Calculated properties

Calculations on V4Ru2Pt3 in I4/mmm with r2SCAN yield a net magnetic moment μ of 0.03 Bohr magnetons per atom. With r²SCAN+rVV10, we obtain for In₂Te₅ (diindium pentatelluride) in C2/m, #12 a net magnetic moment μ of 0.00 Bohr magnetons per atom. Calculations on ordered W₀.₅Mo₀.₅S₂ in Pmn2₁, #31 with r2SCAN yield a net magnetic moment μ of 0.00 Bohr magnetons per atom. With r2SCAN, we obtain for TaW₂Co₂NiB₃ in Pnma, #62 a net magnetic moment μ of 0.00 Bohr magnetons per atom. Calculations on AuSc₁₅O₁₆(SeO₃)₈ in P1, #1 with r2SCAN yield a net magnetic moment μ of 0.00 Bohr magnetons per atom. With r2SCAN, we obtain for Sc₃V₇C₈ in R-3m, #166 a net magnetic moment μ of 0.00 Bohr magnetons per atom. Calculations on Ga₂Al₄O₉ in P-3c1, #165 with HSE06 yield a net magnetic moment μ of 0.00 Bohr magnetons per atom. Calculations on pyrochlore manganese pyroantimonate with r²SCAN+U yield a net magnetic moment μ of 0.00 Bohr magnetons per atom. Calculations on Sc₄CuAu₃ in Im-3m, #229 with r2SCAN yield a net magnetic moment μ of 0.00 Bohr magnetons per atom. Calculations on Zr₁₂Au₄C₉Bi₆ in P1, #1 with r2SCAN yield a net magnetic moment μ of 0.00 Bohr magnetons per atom. Calculations on RbSr₂GdSn₁₂O₁₆ in P3, #143 with r²SCANh (remark: the magnetic order is undecided) yield a net magnetic moment μ of 0.22 Bohr magnetons per atom. With r²SCANh, we obtain for Ba23PbMo8O48 in P-1 a net magnetic moment μ of 0.00 Bohr magnetons per atom. Calculations on Cd₂GeSiP₄ in I-4, #82 with r²SCANh yield a net magnetic moment μ of 0.00 Bohr magnetons per atom. With r²SCAN+rVV10, we obtain for ScHf₂S₆ in P-3m1, #164 a net magnetic moment μ of 0.00 Bohr magnetons per atom. With r2SCAN, we obtain for CoNi₃Pt₂ in P2/c, #13 a net magnetic moment μ of 0.85 Bohr magnetons per atom. Calculations on BiAsS₄ in P4/n, #85 with HSE06+D3 yield a net magnetic moment μ of 0.00 Bohr magnetons per atom. Calculations on Ba₂HfNb₄O₉ in P4/mmm, #123 with r2SCAN yield a net magnetic moment μ of 0.00 Bohr magnetons per atom. With r²SCAN+rVV10, we obtain for Bi2Zn2Sb4Te4Se2S5 in P-3m1 a net magnetic moment μ of 0.00 Bohr magnetons per atom. With r2SCAN, we obtain for Sc2FeRu2Al in Cmcm a net magnetic moment μ of 0.45 Bohr magnetons per atom. With r2SCAN, we obtain for CaCuAl in P-6m2 a net magnetic moment μ of 0.00 Bohr magnetons per atom. With r2SCAN, we obtain for BaSr₃Ga₂Nb₂O₁₂ in P4/nmm, #129 a net magnetic moment μ of 0.00 Bohr magnetons per atom. Calculations on Ag₇ZnGa₇TcTe₄S₁₂ in P1, #1 with r2SCAN yield a net magnetic moment μ of 0.00 Bohr magnetons per atom. With r2SCAN, we obtain for CsSrRu₄Ge₂As₂ in P4/mmm, #123 a net magnetic moment μ of 0.00 Bohr magnetons per atom. Calculations on CsZr14S12 in Cmmm with r2SCAN yield a net magnetic moment μ of 0.00 Bohr magnetons per atom.